DFT results

Formula, Space group, Method, Calculated band gap [eV]
LiInTa₂N₄, #22, r2SCAN meta-GGA, 0.00